DFT results

[detailed balance with unit sticking on rev-vdW-DF2] C6H6 on Si/Ti-terminated Ti5Si3(0001) (remark: this method missed its lab check on binding energies; the program warned about an electronic state): log10 of the desorption rate constant in s⁻¹ at 200 °C = -3.7, log10 of the desorption rate constant in s⁻¹ at 300 °C = -0.1, log10 of the desorption rate constant in s⁻¹ at 400 °C = 2.3
[DFT-LDA] polar orthorhombic (Pca21) ZrO2 with Sc on 6.25% of the cation sites, compensating vacancies on 1.56% of the O sites and uncompensated vacancies on 3.12% of the O sites, stress-free, one quasi-random Zr30Sc2O61 cell, uniform polarization reversal with oxygen crossing the cation planes, through Pbcm (remark: not checked against measurements): transition-state energy for polarization switching, relative to the initial polar state = 119.1 meV per formula unit, energy of the switched state referenced to the as-built state, dopants staying on the same sites = 13.1 meV per formula unit, spontaneous polarization Ps (half the switched charge along c) = 65.6 μC cm⁻²
[r²SCAN] Re at the Cu Σ3 (112)[1-10] symmetric tilt GB (fcc), substituting on the most open Cu site, one solute atom per 0.63 nm² (remark: this method missed its lab check): E_seg relative to a substitutional site in bulk Cu (negative if bound) = -0.15 eV
[r2SCAN+rVV10] bilayer of GaSe-type Ga2SeTe (Se-Ga-Ga-Te from the bottom) on SnSe2 sliding from AbC AbbA to AbC BccB stacking, sites lettered from the bottom, anions in capitals, strained to a common lattice (remark: not checked against measurements): interlayer binding energy (in AbC AbbA stacking) = 15.46 meV/Å², interlayer sliding barrier for sliding away from AbC AbbA stacking = 19.59 meV per unit cell, sliding energy barrier per unit area out of AbC AbbA stacking = 1.514 meV Å⁻², sliding barrier out of AbC BccB stacking = 15.39 meV per unit cell
[r²SCAN] interstitial Ga near the a-HfO2/a-InGaZn4O7 interface, 5.0 Å into the amorphous HfO2 from interface 1, bonded to 6 O at charge +3, Fermi level at the VBM of amorphous InGaZn4O7, against α-Ga (remark: one site in one model; not checked against measurements): E^f (q = +3) = -5.41 eV
[transition-state theory on rev-vdW-DF2//r2SCAN+rVV10] GaP(110) slab, otherwise clean, reaction PH3(g) + Cl* → PH2* + HCl(g) (exchange with a surface group; the molecule's H atom bonds to the surface group's Cl atom, and the rest of the molecule stays on the surface) at a surface Ga atom, a neighbouring P bears H, 1.25 nm² cell (remark: not checked against measurements; the barrier may be largely the molecule's release from another site; the products lie above the transition state; the saddle may be that of another motion): log10(r/s⁻¹) per free site from the gas at 1 Torr and 400 °C = -2.2, log10(r/s⁻¹) per free site from the gas at 1 Torr and 550 °C = -1.2, log10(r/s⁻¹) per free site from the gas at 1 Torr and 700 °C = -0.6, log10 surface reaction rate constant (s⁻¹, from the adsorbed state, 400 °C) = 1.6, log10 surface reaction rate constant (s⁻¹, from the adsorbed state, 550 °C) = 3.7, log10 surface reaction rate constant (s⁻¹, from the adsorbed state, 700 °C) = 5.2
[DD-PBE0 on HSE06 geometries] α-Al2O3 (R-3c), Pd on Al's site, charge -2, spin 1/2, about C1 symmetry, nucleus: O with 3 Al at 1.78 to 1.89 Å and 1 Pd at 2.07 Å, 2.07 Å from the atom with the most spin: isotropic hyperfine parameter a for ¹⁷O = -41.2 MHz, A_dip(¹⁷O) (A∥ = A_iso + 2A_dip) = -11.1 MHz, eQV_zz/h at the ¹⁷O nucleus = 1.59 MHz, spin density integrated over the atom's Voronoi cell = 0.061 electrons
[ωB97M-V/SMD//B3LYP-D4] breaking of the Si–O linkage by HF in water for phosphosilicate glass modeled as the SiF3-OPO(OH)2 cluster, 3 further explicit waters, etchant at 1 mol/L, associative path (remark: this method missed its lab check): free energy of the product complex with respect to the isolated reactants at 25 °C = -41.8 kJ/mol
[r2SCAN on r2SCAN+rVV10 geometries] freestanding (-111)-oriented monoclinic Hf0.5Zr0.5O2 (P21/c) thin film with a thickness of 6 cation layers, Hf and Zr in alternate planes, bare, doped with 1 Y for Hf and 1 interstitial H per 44 Å² cell, dopants in the middle layers (remark: not checked against measurements): solution energy, taking up bixbyite Y2O3 and H2O and giving off monoclinic HfO2 = 0.118 eV per Y, doping-induced change in vacuum-level offset (absolute value) = 0.17 eV
[GGA-PBEsol] H-terminated Si(111) (apart from the reaction site), band of the Si-Si stretch of SiH2 bonded to two Si (mixed with the Si-Si stretch of SiH3 bonded to Si; one mode per cell) at the reacting site after the step Si2H6(g) → Si2H5* + H* (at two neighbouring top atoms (bare Si and bare Si)), 1.2 nm² cell (remark: not checked against measurements; the product may have lower forms; rough, from few k-points): IR intensity per cell summed over both in-plane directions = 3.9 km/mol
[RPBE ΔSCF on r2SCAN+rVV10 geometries] bare Ru(0001) surface, Co atom (bonded to 10 C) of intact adsorbed CoCp2, coverage 0.99 per nm² (remark: its lab check passed, but had no case like this; may be in another magnetic state; its calibration, in a metal, may not carry over; less sure for a transition metal in a compound): Co 2p3/2 BE (vs. EF, one-point calibration to experiment) = 778.26 eV
[ωB97M(2) with measured sublimation enthalpies] the reaction Pt(CH3)2(CO)2(g) + chd(g) → Pt(s) + C6H6(g) + 2 CO(g) + 2 CH4(g), chd: 1,3-cyclohexadiene (remark: the same calculation in ωB97M-V missed its lab check): ΔH_rxn(298 K) = -1.57 eV
[RPBE on r2SCAN+rVV10 geometries] single Hf atom on S-deficient freestanding monolayer 1T-TiS2, with a closest pair of S atoms removed from the top and bottom surfaces (remark: not checked against measurements; the empty opening is metastable; at its deepest site the atom has taken the place of one Ti, which it pushed off; a lower state that displaces an atom of the sheet isn't counted): barrier to cross the sheet from its most stable binding site = 1.39 eV
[PBEsol ΔSCF on r2SCAN+rVV10 geometries] (101) face of alpha-cristobalite SiO2 carrying 4.9 hydroxyls per square nanometre as single silanols, C atom (in C6H18ClGaSbSi2; bonded to 3 H and Si; one of 6 alike) of the adsorbed product of the step O-GaCl2* + Sb(SiMe3)3 → O-GaCl(Sb(SiMe3)2)* + SiMe3Cl (earlier: GaCl3 monomer binds at O-H and loses Cl as HCl), coverage 0.61 per nm² (remark: its lab check passed, but had no case like this; the product may have lower forms; less sure, as electrons probably drifted into a level that the hole pulls down): C 1s core ionization energy (relative to the vacuum level of the surface with no adsorbate, calibrated using one experimental peak) = 289.66 eV
[transition-state theory with Eckart tunneling on ωB97M-V//ωB97X-D3(BJ)] the gas-phase protolysis Pt(CH3)3Cp + HCOOH → Pt(HCOO)(CH3)3 + CpH (remark: this method missed its lab check on rates; part of the path wasn't followed, so the barrier may be higher): log10 of the fraction of collisions leading to reaction at 100 °C (high-pressure limit) = -16.4, log10 of the fraction of collisions leading to reaction at 200 °C (high-pressure limit) = -14.3, log10 of the fraction of collisions leading to reaction at 300 °C (high-pressure limit) = -12.9, log10 of the fraction of collisions leading to reaction at 400 °C (high-pressure limit) = -11.8
[rev-vdW-DF2] an adlayer of atomic Ni on Ni/Si-terminated NiSi(010) (axes b < a < c), 1.16 nm² cell (remark: not checked against measurements; the surface itself rearranges; at best metastable in rev-vdW-DF2; lies above a mixture of thinner and denser layers in rev-vdW-DF2; may be far too high, as forms that rebuild the surface were set aside): E_f per adsorbate at 20.8 nm⁻² (average, referenced to bulk Ni) = 0.03 eV
[ωB97X-D3(BJ)] gaseous MoH(C6H6)I(CO)2: dipole moment μ = 7.25 D
[rev-vdW-DF2//r2SCAN+rVV10] otherwise H-covered 4H-SiC(11-20), reaction AlCl3(g) → AlCl2* + Cl* (dissociative adsorption; AlCl2 goes to the C atom and Cl to the Si atom) at two bonded surface atoms (bare Si and bare C), 1.07 nm² cell (remark: not checked against measurements): E_rxn of the product vs. separated reactants = -2.83 eV
[DD-PBE0 on r2SCAN geometries] an extra W atom in hydrogenated amorphous silicon carbide (SiC:H) with 42% H, charge +3, Fermi level at mid-gap, mean over cells' lowest sites (remark: not checked against measurements; the glass is a bond-switching model; charge or spin leaves the guest in some cells): solution energy relative to a free W atom = 0.55 eV
[HISS] Si dangling bond (backed by two Si and one Ge) with B in place of the Si near the interface of HfO2/SiO2 on Si0.75Ge0.25(001) strained to Si, 0.5 Å into the Si0.75Ge0.25 from interface 1, the upper (001) face of Si0.75Ge0.25 against SiO2 (remark: one site in one model; not checked against measurements): passivation reaction energy (negative if exothermic) exchanging atoms with α-rhombohedral B and Si (Fermi level at mid-gap of Si0.75Ge0.25) = 0.84 eV
[r²SCAN] Nb diffusion along the Σ7 (321)[-111] symmetric tilt grain boundary in bcc Mo (remark: this method missed its lab check): activation energy for diffusion along [-111] (including any defect formation energy) = 3.14 eV, activation energy for diffusion along [1-45] (including any defect formation energy) = 3.73 eV
[RPBE] Ta diffusion along the coincidence interface of Mo(001) with TiN(001), matched at 8:9 surface cells, rotated by 45°, TiN strained by -0.7% and -0.7% (remark: the same calculation in r2SCAN missed its lab check; an idealized interface): migration energy of the substitutional tantalum–molybdenum vacancy complex along [010] = 1.82 eV, migration energy of the substitutional tantalum–molybdenum vacancy complex along [-100] = 1.82 eV
[RPBE-D3//r2SCAN+rVV10] acetic acid adsorbed on Ge(100)-(2×1), with one SH and one H on each dimer, and every SH on the same side of the row, coverage 0.78 per nm², intact (remark: not checked against measurements): adsorption energy (negative if bound) = -0.52 eV
[HISS + one-dimensional multiphonon theory with HSE06 coupling] monoclinic hafnium oxide (P2_1/c), nearest-neighbor V_O–N_O pair, on the O site with 4 Hf neighbours at a mean 2.20 Å and the O site with 3 Hf neighbours at a mean 2.08 Å, net spin 0 μB at charge +1 and 1 μB at charge 0 (remark: other routes probably dominate; such values missed their lab check badly, and real capture can be far faster): σn (direct multiphonon, 300 K, q = +1) = 4.1e-16 cm²
[DD-PBE0 on HSE06 geometries] rutile germanium dioxide, Ru_Ge, charge +1, spin 3/2, about D2h symmetry, nucleus: O with 2 Ge at 1.89 Å and 1 Ru at 1.94 Å, 1.94 Å from the atom with the most spin, mean of 2 alike: isotropic hyperfine parameter a for ¹⁷O = -1.04 MHz, A_dip(¹⁷O) (A∥ = A_iso + 2A_dip) = -3.98 MHz, eQV_zz/h at the ¹⁷O nucleus = 7.22 MHz, spin density integrated over the atom's Voronoi cell = 0.086 electrons
[r²SCAN] TaC (tantalum carbide) (Fm-3m), vacancy-assisted Os migration, on Ta's site, paired with a vacancy of Ta (remark: not checked against measurements): vacancy–solute binding energy, positive for attraction = 0.32 eV
[ωB97X-D3(BJ)] transition state of the gas-phase protolysis Ir(acac)(CO)2 + PH3 → Ir(PH2)(CO)2 + Hacac, singlet path; Hacac: acetylacetone (enol), acac: acetylacetonate: imaginary-mode wavenumber (magnitude) = 1221 cm^-1, Σq_Hirshfeld (atoms of reactant 1) = -0.13 e
[rev-vdW-DF2] pristine Al(111), band of the Al-Cl stretch of Cl bonded to Al (one mode per cell) at the reacting site after the step MoCl4* → MoCl3* + Cl* (earlier: MoCl5 dissociates at its bond to Cl), 1.1 nm² cell (remark: not checked against measurements; the product may have lower forms): out-of-plane IR intensity per cell = 32 km/mol
[r²SCAN] amorphous indium-gallium oxide (2:1 In:Ga), Ga atom (bonded to 4 O; 2.77 Å from the defect) at interstitial H (charge +1; as a hydroxyl; nearest metals In at 2.6 Å, In at 2.6 Å, In at 2.8 Å, Ga at 2.8 Å and Ga at 3.0 Å) (remark: such values missed their lab check; a learned potential made the glass): ⁷¹Ga C_Q = -14.3 MHz, quadrupole asymmetry parameter η = 0.76
[r2SCAN+rVV10] Re(0001) with 1.0 O per nm² on its terrace, etch step *Re + *O → ReO(g) (the Re is an adatom, and takes O from the terrace), 1.05 nm² cell (remark: not checked against measurements): reaction energy to the adsorbed products, before desorption = 1.20 eV, E_rxn to the adsorbed product (lowest-energy configuration found) = 0.97 eV
[LAK on r2SCAN geometries] amorphous indium-gallium oxide (1:2 In:Ga), O atom (bonded to 1 In and 3 Ga; 3.64 Å from the defect) at an O vacancy holding two H (charge 0; as two H on metals; the missing O was bonded to 1 In and 2 Ga; nearest metals Ga at 2.0 Å, Ga at 2.2 Å, In at 2.3 Å, Ga at 2.8 Å and Ga at 3.5 Å) (remark: such values missed their lab check; a learned potential made the glass): ¹⁷O quadrupole coupling C_Q (eQV_zz/h) = 1.12 MHz
[rev-vdW-DF2] SiH2I adsorbed on a CoSi(100) surface terminated by cobalt and silicon and already carrying 1.9 cyclopentadienyl ligands per square nanometer, 1.56 nm² cell: net Bader charge of the adsorbate = 0.00 e, change in surface work function after adsorption = 0.01 eV, ω_max of the adsorbate (harmonic) = 2078 cm^-1